DFT results

PBEsol ΔSCF on r²SCAN+rVV10 geometries predicts that a surface Mg atom (bonded to 5 O; 2.2 Å below the adsorbate-free surface's top heavy atom) beside intact adsorbed TaCl5 on bare MgO (100) substrate (coverage 0.71 per nm²) (remark: its lab check passed, but had no case like this; its calibration, in a metal, may not carry over; a bond of the surface opens) has a Mg 2p3/2 binding energy (referenced to the vacuum level of the adsorbate-free surface, calibrated to one measured line) of 53.40 eV.